Calculated properties

We ran r2SCAN+U on orthorhombic CuTa$_2$O$_6$ and found that its mass density is 8.13 g/cm3 and its energy above the convex hull of competing phases is -3 meV/atom. When B2 ScRh is calculated with DFT-r2SCAN, the mass density is 7.42 g/cm3, the energy above the convex hull of competing phases is -132 meV/atom, the crystal binding energy relative to isolated atoms is 5.81 eV per atom and the DOS at E$_F$ is 0.27 per eV per atom. We ran r2SCAN+U on NaFePtO$_4$ (P2$_1$/c) and found that its mass density is 7.50 g/cm3 and its energy above the convex hull of competing phases is -24 meV/atom. When MnSeO$_3$ (Pnma) is calculated with r2SCAN+U, the mass density is 4.87 g/cm3 and the energy above the convex hull of competing phases is 10 meV/atom. When BeAl2O4 (Fd-3m) is calculated with DFT-r2SCAN, the mass density is 3.71 g/cm3, the energy above the convex hull of competing phases is 54 meV/atom and the crystal binding energy relative to isolated atoms is 6.37 eV per atom. In experiments on BeAl2O4 (Pnma), the density is 3.7 g/cm³. When ThHfSnO$_6$ (Pna2$_1$) is calculated with DFT-r2SCAN, the mass density is 8.73 g/cm3, the energy above the convex hull of competing phases is 48 meV/atom and the crystal binding energy relative to isolated atoms is 6.86 eV per atom. When ordered Mg$_{0.7}$Zn$_{0.3}$F$_2$ (Pmn2$_1$) is calculated with DFT-r2SCAN, the mass density is 3.74 g/cm3, the energy above the convex hull of competing phases is 1 meV/atom and the crystal binding energy relative to isolated atoms is 4.59 eV per atom. We ran DFT-r2SCAN on Ag$_6$Cd$_3$Sb$_4$Se$_9$S$_3$ (R3) and found that its mass density is 5.49 g/cm3, its energy above the convex hull of competing phases is 24 meV/atom and its crystal binding energy relative to isolated atoms is 2.83 eV per atom.